According to PBEsol, Mg_4 adsorbed on pristine β-Si₃N₄(0001) (lowest form found, unreacted with the surface) (remark: the same calculation in r2SCAN+rVV10 missed its lab check; an atom lies within the surface; the intact adatom is only metastable; the surface is metastable, as it has a lower form) has a detachment energy of one atom to an isolated adatom of 0.11 eV.